DFT results

Compound, Functional, Remark, "Adsorption energy at the step's foot, from the free atom (negative if bound) [eV]"
a single Al adatom at a B step (with a triangular microfacet) of Hf(0001), r2SCAN+rVV10, this method missed its lab check on metal adatoms; the slab's magnetism may be an artefact, -4.623
single Ag adatom at a close-packed step of fcc Co(100), RPBE, the same calculation in r2SCAN+rVV10 missed its lab check on metal adatoms, -2.288
isolated Mg atom adsorbed at the B-type ledge of Ru(0001) (triangular microfacet geometry), PBEsol, the same calculation in r2SCAN+rVV10 missed its lab check on metal adatoms, -3.009
"Pt/Nb(110), single adatom at a close-packed step", PBEsol, the same calculation in r2SCAN+rVV10 missed its lab check on metal adatoms, -7.790
a single Mn adatom at an A step (with a square microfacet) of Ir(111), r2SCAN+rVV10, this method missed its lab check on metal adatoms, -5.138
"Zr/Ta(110), single adatom at a close-packed step", RPBE, the same calculation in r2SCAN+rVV10 missed its lab check on metal adatoms, -6.222
isolated Pd atom adsorbed at the B-type ledge of Rh(111) (triangular microfacet geometry), r2SCAN+rVV10, this method missed its lab check on metal adatoms; the slab's magnetism may be an artefact, -4.485
"Mo/Ag(100), single adatom at a close-packed step", RPBE, "the same calculation in r2SCAN+rVV10 missed its lab check on metal adatoms; the adatom is metastable, as it's lower once it enters or rearranges the surface", -1.946
"Cr/Ni(100), single adatom at a close-packed step", r2SCAN+rVV10, this method missed its lab check on metal adatoms, -3.425
isolated Pd atom adsorbed at the B-type ledge of Cu(111) (triangular microfacet geometry), RPBE, the same calculation in r2SCAN+rVV10 missed its lab check on metal adatoms, -3.177
isolated Al atom adsorbed at the B-type ledge of Pt(111) (triangular microfacet geometry), PBEsol, the same calculation in r2SCAN+rVV10 missed its lab check on metal adatoms, -6.009
lone Ag adatom at a square-microfaceted A step on Zr(0001), PBEsol, the same calculation in r2SCAN+rVV10 missed its lab check on metal adatoms, -3.682
a single Nb adatom at a close-packed step of V(110), r2SCAN+rVV10, this method missed its lab check on metal adatoms, -6.376
lone Ru adatom at a square-microfaceted A step on Mg(0001), PBEsol, "the same calculation in r2SCAN+rVV10 missed its lab check on metal adatoms; the adatom is metastable, as it's lower once it enters or rearranges the surface", -5.629
lone Ti adatom at a square-microfaceted A step on Os(0001), RPBE, the same calculation in r2SCAN+rVV10 missed its lab check on metal adatoms, -6.645